Q: What does r2SCAN give for SrCa2YPd (#123)?
A: The mean Bader charge on strontium atoms is 0.81 e, the mean Bader charge on calcium atoms is 1.17 e, the mean Bader charge on yttrium atoms is 0.13 e and the mean Bader charge on palladium atoms is -3.30 e.